When *Al(C2H5)3Cl → *Al(C2H5)3 + *Cl on Al3Ta(110) (Al-terminated) is calculated with harmonic transition-state theory on r2SCAN+rVV10//rev-vdW-DF2 (remark: the same calculation in rev-vdW-DF2 missed its lab check on barriers; the barrier may be too low, as DFT didn't follow the whole path), the log10 of the forward rate constant in s⁻¹ at 200 °C is 7.3, the log10 of the forward rate constant in s⁻¹ at 300 °C is 8.4, the log10 of the forward rate constant in s⁻¹ at 400 °C is 9.1 and the log10 k_b (s⁻¹ per site, unit coverages) at 300 °C is 5.8. We ran harmonic transition-state theory on RPBE//rev-vdW-DF2 on splitting of chemisorbed WBr5 into adsorbed WBr4 and a bromine adatom on Si-terminated WSi2(112) with the tetragonal structure (remark: the barrier may be too low, as DFT didn't follow the whole path) and found that its log10 of the forward rate constant in s⁻¹ at 200 °C is 13.0, its log10 of the forward rate constant in s⁻¹ at 300 °C is 12.9, its log10 of the forward rate constant in s⁻¹ at 400 °C is 12.9 and its log10 of the reactive uptake coefficient per gas-surface collision at T = 300 °C is 0.0. When SiH4* dissociation to SiH3* and H* on the Ni/Si-terminated NiSi(111) surface with 2.6 preadsorbed Si atoms per nm² (1.16 nm² cell) is calculated with harmonic transition-state theory on rev-vdW-DF2 (remark: this method missed its lab check on clean surfaces' barriers), the log10 of the forward rate constant in s⁻¹ at 200 °C is 8.1, the log10 of the forward rate constant in s⁻¹ at 300 °C is 8.5, the log10 of the forward rate constant in s⁻¹ at 400 °C is 8.9, the log10 k_b (s⁻¹ per site, unit coverages) at 300 °C is 3.6 and the log10 of the reactive uptake coefficient per gas-surface collision at T = 300 °C is -3.0. When the reaction MoH(Cp)* → Mo(Cp)* + H* on Mo/N-terminated β-Mo2N(001) is calculated with harmonic transition-state theory on RPBE//rev-vdW-DF2, the log10 of the forward rate constant in s⁻¹ at 200 °C is 10.2, the log10 of the forward rate constant in s⁻¹ at 300 °C is 10.8, the log10 of the forward rate constant in s⁻¹ at 400 °C is 11.3 and the log10 k_b (s⁻¹ per site, unit coverages) at 300 °C is 10.6. When cyclo[C(CH2CH3)CH2CH2CH2CH2]* + * → cyclo[C(CH2CH3)CH2CH2CH2CH]* + H* over Ir(111) is calculated with harmonic transition-state theory on RPBE//rev-vdW-DF2, the log10 of the forward rate constant in s⁻¹ at 200 °C is 7.7, the log10 of the forward rate constant in s⁻¹ at 300 °C is 8.6, the log10 of the forward rate constant in s⁻¹ at 400 °C is 9.3 and the log10 k_b (s⁻¹ per site, unit coverages) at 300 °C is 6.2. When the reaction Ta(N(CH3)2)4(NH)* → Ta(HN(CH3)2)(N(CH3)2)3N* on N-terminated ε-TaN(10-11) is calculated with harmonic transition-state theory on RPBE//rev-vdW-DF2, the log10 of the forward rate constant in s⁻¹ at 200 °C is 8.4, the log10 of the forward rate constant in s⁻¹ at 300 °C is 9.2, the log10 of the forward rate constant in s⁻¹ at 400 °C is 9.8 and the log10(k_rev/s⁻¹) at 300 °C is 8.2. When CH3CHCH* → CH2CHCH* + H* on the Si-terminated C54-TiSi2(111) surface is calculated with harmonic transition-state theory on rev-vdW-DF2 (remark: this method missed its lab check on barriers), the log10 of the forward rate constant in s⁻¹ at 200 °C is 0.6, the log10 of the forward rate constant in s⁻¹ at 300 °C is 2.7, the log10 of the forward rate constant in s⁻¹ at 400 °C is 4.2 and the log10 k_b (s⁻¹ per site, unit coverages) at 300 °C is 3.6. When Al–I bond cleavage in Al(N(CH3)2)I* to give Al(N(CH3)2)* and I* on Al-terminated Al3Ti(110) is calculated with harmonic transition-state theory on r2SCAN+rVV10//rev-vdW-DF2 (remark: the same calculation in rev-vdW-DF2 missed its lab check on barriers), the log10 of the forward rate constant in s⁻¹ at 200 °C is 0.5, the log10 of the forward rate constant in s⁻¹ at 300 °C is 2.6, the log10 of the forward rate constant in s⁻¹ at 400 °C is 4.1 and the log10 k_b (s⁻¹ per site, unit coverages) at 300 °C is 9.7. When the reaction CCHO* → CCO* + H* on Mo(111) is calculated with harmonic transition-state theory on rev-vdW-DF2 (remark: this method missed its lab check on barriers), the log10 of the forward rate constant in s⁻¹ at 200 °C is 8.1, the log10 of the forward rate constant in s⁻¹ at 300 °C is 9.0, the log10 of the forward rate constant in s⁻¹ at 400 °C is 9.7 and the log10 k_b (s⁻¹ per site, unit coverages) at 300 °C is 5.3. When Co(CO)(NO)(ads) → Co(NO)(ads) + CO(ads) on CoSi2(111) with Si termination is calculated with harmonic transition-state theory on RPBE//rev-vdW-DF2 (remark: no saddle, as the path falls straight to the products), the log10 of the forward rate constant in s⁻¹ at 200 °C is 9.7, the log10 of the forward rate constant in s⁻¹ at 300 °C is 10.5, the log10 of the forward rate constant in s⁻¹ at 400 °C is 11.0 and the log10 k_b (s⁻¹ per site, unit coverages) at 300 °C is 0.2. When dissociation of adsorbed C2H4 into CH2CH* and H* on Al-terminated θ-CuAl2(001) is calculated with harmonic transition-state theory on rev-vdW-DF2 (remark: this method missed its lab check on barriers), the log10 of the forward rate constant in s⁻¹ at 200 °C is -0.2, the log10 of the forward rate constant in s⁻¹ at 300 °C is 2.1, the log10 of the forward rate constant in s⁻¹ at 400 °C is 3.7, the log10 k_b (s⁻¹ per site, unit coverages) at 300 °C is 1.8 and the log10 of the reactive uptake coefficient per gas-surface collision at T = 300 °C is -4.6. We ran harmonic transition-state theory on optB88-vdW//rev-vdW-DF2 on Ti(NH)I(a) → TiNI(a) + H(a) on TiN(100)-N/Ti (remark: the same calculation in rev-vdW-DF2 missed its lab check on barriers; the barrier may be too low, as DFT didn't follow the whole path) and found that its log10 of the forward rate constant in s⁻¹ at 200 °C is 3.6, its log10 of the forward rate constant in s⁻¹ at 300 °C is 5.1, its log10 of the forward rate constant in s⁻¹ at 400 °C is 6.2 and its log10 k_b (s⁻¹ per site, unit coverages) at 300 °C is 11.7. When the bond scission of adsorbed CH3NHCHC that gives CH2NHCHC* and H* on nickel (111) is calculated with harmonic transition-state theory on r2SCAN+rVV10//rev-vdW-DF2 (remark: the same calculation in rev-vdW-DF2 missed its lab check on barriers), the log10 of the forward rate constant in s⁻¹ at 200 °C is 4.7, the log10 of the forward rate constant in s⁻¹ at 300 °C is 6.2, the log10 of the forward rate constant in s⁻¹ at 400 °C is 7.3 and the log10 k_b (s⁻¹ per site, unit coverages) at 300 °C is 8.1. When the reaction AlCpCl2* → AlCpCl* + Cl* on Al-terminated γ-TiAl(110) is calculated with harmonic transition-state theory on RPBE//rev-vdW-DF2, the log10 of the forward rate constant in s⁻¹ at 200 °C is 11.6, the log10 of the forward rate constant in s⁻¹ at 300 °C is 11.8, the log10 of the forward rate constant in s⁻¹ at 400 °C is 12.0, the log10 k_b (s⁻¹ per site, unit coverages) at 300 °C is 11.8 and the log10 of the reactive uptake coefficient per gas-surface collision at T = 300 °C is 0.0. We ran harmonic transition-state theory on r2SCAN+rVV10//rev-vdW-DF2 on SiCl2OCH3(ads) → CH3O(ads) + SiCl2(ads) on NbSi2(10-12) with Si termination (remark: the same calculation in rev-vdW-DF2 missed its lab check on barriers) and found that its log10 of the forward rate constant in s⁻¹ at 200 °C is 6.8, its log10 of the forward rate constant in s⁻¹ at 300 °C is 7.9, its log10 of the forward rate constant in s⁻¹ at 400 °C is 8.7 and its log10 k_b (s⁻¹ per site, unit coverages) at 300 °C is 8.9. We ran harmonic transition-state theory on rev-vdW-DF2 on the surface step H2O* + I* → HI* + OH* on δ-Ni2Si(100) terminated by Ni, with Miller indices referred to axes b < a < c (remark: this method missed its lab check on barriers) and found that its log10 k_fwd (s⁻¹ per site, unit coverages) at 200 °C is -0.5, its log10 k_fwd (s⁻¹ per site, unit coverages) at 300 °C is 1.6, its log10 k_fwd (s⁻¹ per site, unit coverages) at 400 °C is 3.1 and its log10 k_b (s⁻¹ per site, unit coverages) at 300 °C is 11.8. When *SiHCl → *SiH + *Cl on Mo5Si3(110) (Si-terminated) is calculated with harmonic transition-state theory on rev-vdW-DF2 (remark: this method missed its lab check on barriers), the log10 of the forward rate constant in s⁻¹ at 200 °C is 4.4, the log10 of the forward rate constant in s⁻¹ at 300 °C is 5.8, the log10 of the forward rate constant in s⁻¹ at 400 °C is 6.8 and the log10 k_b (s⁻¹ per site, unit coverages) at 300 °C is 2.9. We ran harmonic transition-state theory on optB88-vdW//rev-vdW-DF2 on the reaction (EtCp)* → cyclo[C(CHCH3)CHCHCHCH]* + H* on Ru(10-11) (remark: the same calculation in rev-vdW-DF2 missed its lab check on barriers) and found that its log10 of the forward rate constant in s⁻¹ at 200 °C is 13.0, its log10 of the forward rate constant in s⁻¹ at 300 °C is 13.1, its log10 of the forward rate constant in s⁻¹ at 400 °C is 13.1 and its log10 k_b (s⁻¹ per site, unit coverages) at 300 °C is 7.3. We ran harmonic transition-state theory on RPBE//rev-vdW-DF2 on the reaction Sc(CH3CH(CH2)CH3)I2* → Sc(CH3C(CH2)CH3)I2* + H* on Al/Sc-terminated Al3Sc(111) (remark: the barrier may be too low, as DFT didn't follow the whole path) and found that its log10 of the forward rate constant in s⁻¹ at 200 °C is 6.2, its log10 of the forward rate constant in s⁻¹ at 300 °C is 7.4, its log10 of the forward rate constant in s⁻¹ at 400 °C is 8.2 and its log10 k_b (s⁻¹ per site, unit coverages) at 300 °C is 5.8. When the reaction (EtCp)* → cyclo[C(CHCH3)CHCHCHCH]* + H* on Al-terminated RuAl(100) is calculated with harmonic transition-state theory on RPBE//rev-vdW-DF2, the log10 of the forward rate constant in s⁻¹ at 200 °C is 0.4, the log10 of the forward rate constant in s⁻¹ at 300 °C is 2.5, the log10 of the forward rate constant in s⁻¹ at 400 °C is 4.0 and the log10 k_b (s⁻¹ per site, unit coverages) at 300 °C is 1.0. We ran harmonic transition-state theory on rev-vdW-DF2 on the reaction CH3CH2CO* + O* → CH3CHCO* + OH* on Co(0001) (remark: this method missed its lab check on barriers) and found that its log10 k_fwd (s⁻¹ per site, unit coverages) at 200 °C is 1.9, its log10 k_fwd (s⁻¹ per site, unit coverages) at 300 °C is 3.8, its log10 k_fwd (s⁻¹ per site, unit coverages) at 400 °C is 5.2 and its log10 k_b (s⁻¹ per site, unit coverages) at 300 °C is 6.3. When breakdown of Al(CH3)I2 already adsorbed on copper (111) into AlI2* and CH3* is calculated with harmonic transition-state theory on r2SCAN+rVV10//rev-vdW-DF2 (remark: the same calculation in rev-vdW-DF2 missed its lab check on barriers), the log10 of the forward rate constant in s⁻¹ at 200 °C is -1.8, the log10 of the forward rate constant in s⁻¹ at 300 °C is 0.6, the log10 of the forward rate constant in s⁻¹ at 400 °C is 2.3, the log10 k_b (s⁻¹ per site, unit coverages) at 300 °C is 9.9 and the log10 of the reactive uptake coefficient per gas-surface collision at T = 300 °C is 0.0. We ran harmonic transition-state theory on optB88-vdW//rev-vdW-DF2 on the reaction SiCl2CH3(a) → SiClCH3(a) + Cl(a) on PtSi(011), Si termination, b < a < c axis convention (remark: the same calculation in rev-vdW-DF2 missed its lab check on barriers) and found that its log10 of the forward rate constant in s⁻¹ at 200 °C is 7.9, its log10 of the forward rate constant in s⁻¹ at 300 °C is 8.7, its log10 of the forward rate constant in s⁻¹ at 400 °C is 9.3 and its log10 k_b (s⁻¹ per site, unit coverages) at 300 °C is 7.1. When breakdown of SiHCH3 already adsorbed on tungsten (110) into CH3* and SiH* is calculated with harmonic transition-state theory on r2SCAN+rVV10//rev-vdW-DF2 (remark: the same calculation in rev-vdW-DF2 missed its lab check on barriers), the log10 of the forward rate constant in s⁻¹ at 200 °C is -0.2, the log10 of the forward rate constant in s⁻¹ at 300 °C is 2.0, the log10 of the forward rate constant in s⁻¹ at 400 °C is 3.5 and the log10 k_b (s⁻¹ per site, unit coverages) at 300 °C is 1.1. When the reaction dmap* → CH3N(CH3)CH2C(CH3)O* + H* on Al/Ni-terminated NiAl(110) (dmap: 1-dimethylamino-2-propoxide) is calculated with harmonic transition-state theory on RPBE//rev-vdW-DF2, the log10 of the forward rate constant in s⁻¹ at 200 °C is 0.6, the log10 of the forward rate constant in s⁻¹ at 300 °C is 2.8, the log10 of the forward rate constant in s⁻¹ at 400 °C is 4.3 and the log10 k_b (s⁻¹ per site, unit coverages) at 300 °C is 9.3. When the reaction Ir(Cp)* → Ir(cyclo[CCHCHCHCH])* + H* on Al/Ir-terminated IrAl(110) is calculated with harmonic transition-state theory on RPBE//rev-vdW-DF2, the log10 of the forward rate constant in s⁻¹ at 200 °C is -1.2, the log10 of the forward rate constant in s⁻¹ at 300 °C is 1.1, the log10 of the forward rate constant in s⁻¹ at 400 °C is 2.7 and the log10 k_b (s⁻¹ per site, unit coverages) at 300 °C is 4.6. We ran harmonic transition-state theory on rev-vdW-DF2 on the reaction BC* → B* + C* on Si-terminated MnP-type RhSi(011) (axes b < a < c) (remark: this method missed its lab check on barriers; only an estimate, as no saddle converged) and found that its log10 of the forward rate constant in s⁻¹ at 200 °C is -6.7, its log10 of the forward rate constant in s⁻¹ at 300 °C is -3.3, its log10 of the forward rate constant in s⁻¹ at 400 °C is -0.9 and its log10 k_b (s⁻¹ per site, unit coverages) at 300 °C is 6.3. We ran harmonic transition-state theory on rev-vdW-DF2 on the reaction Ru(chd)* → Ru* + chd* on Ru/Si-terminated CsCl-type RuSi(110) (chd: 1,3-cyclohexadiene) (remark: this method missed its lab check on barriers; only an estimate, as no saddle converged) and found that its log10 of the forward rate constant in s⁻¹ at 200 °C is -8.1, its log10 of the forward rate constant in s⁻¹ at 300 °C is -4.5, its log10 of the forward rate constant in s⁻¹ at 400 °C is -2.0 and its log10 k_b (s⁻¹ per site, unit coverages) at 300 °C is 5.1. We ran harmonic transition-state theory on rev-vdW-DF2 on SiH3(a) → SiH2(a) + H(a) on Ti5Si3(0001)-Si/Ti (remark: this method missed its lab check on barriers; the program warned about an electronic state) and found that its log10 of the forward rate constant in s⁻¹ at 200 °C is 7.5, its log10 of the forward rate constant in s⁻¹ at 300 °C is 8.4, its log10 of the forward rate constant in s⁻¹ at 400 °C is 9.1 and its log10 k_b (s⁻¹ per site, unit coverages) at 300 °C is 2.7. When *SiClI2 → *SiClI + *I on Mo3Si(110) (Si-terminated) is calculated with harmonic transition-state theory on optB88-vdW//rev-vdW-DF2 (remark: the same calculation in rev-vdW-DF2 missed its lab check on barriers), the log10 of the forward rate constant in s⁻¹ at 200 °C is 10.6, the log10 of the forward rate constant in s⁻¹ at 300 °C is 11.0, the log10 of the forward rate constant in s⁻¹ at 400 °C is 11.2 and the log10 k_b (s⁻¹ per site, unit coverages) at 300 °C is 11.6. When the reaction Rh(acac)* → Rh* + acac* on Rh(211) (acac: acetylacetonate) is calculated with harmonic transition-state theory on r2SCAN+rVV10//rev-vdW-DF2 (remark: the same calculation in rev-vdW-DF2 missed its lab check on barriers; the slab's lower magnetic state isn't used), the log10 of the forward rate constant in s⁻¹ at 200 °C is 7.5, the log10 of the forward rate constant in s⁻¹ at 300 °C is 8.5, the log10 of the forward rate constant in s⁻¹ at 400 °C is 9.1 and the log10 k_b (s⁻¹ per site, unit coverages) at 300 °C is 8.3. When the reaction CH3NH* → CH3N* + H* on Si-terminated ZrSi2(021) (axes c < a < b) is calculated with harmonic transition-state theory on optB88-vdW//rev-vdW-DF2 (remark: the same calculation in rev-vdW-DF2 missed its lab check on barriers), the log10 of the forward rate constant in s⁻¹ at 200 °C is 1.4, the log10 of the forward rate constant in s⁻¹ at 300 °C is 3.5, the log10 of the forward rate constant in s⁻¹ at 400 °C is 4.9 and the log10 k_b (s⁻¹ per site, unit coverages) at 300 °C is 0.9.